DFT results

crystal; symmetry; case; functional; remark; result
MgPt2Pd8; P-1; neutral Pt vacancy, 33-atom cell; r²SCAN; -; density of states within about 0.4 eV of the Fermi level 1.222 states/eV per atom
Hf6In5Sb; Cmmm, no. 65; -; PET-OMat-S (machine-learned potential); -; volume 21.8 Å³/atom
InVO4; -; (001) film, around 7 Å in thickness; PBEsol+DMFT; -; "largest lasting moment of a d shell in the paramagnet 0.000 μB; largest instantaneous moment of a d shell 1.471 μB"
YMn3Ga4O12; Im-3; -; DD-RSH-CAM; not the ground state; largest spin moment on one atom 3.644 μB
Hf2MnB2; P4/mbm, no. 127; Re incorporated on the Mn sublattice (Re_Mn), substituted fraction x = 1/6; r²SCAN; -; density of states within about 0.4 eV of the Fermi level 0.353 states/eV per atom
InCr3VTe8; R3m, no. 160; neutral Te vacancy (Vac_Te) (next to 2 Cr, 1 In and 1 V), supercell of 26 atoms; r²SCAN; -; "mean outward shift of the defect site's first shell of neighbours -0.087 Å; largest shift of a host atom 0.823 Å"
AgCu5; P4/mmm, no. 123; -; optPBE-vdW; -; volume 13.2 Å³/atom
ZrSn3Se8; P2/m, no. 10; sheet, 1 monolayer; HISS; -; ionization potential 6.95 eV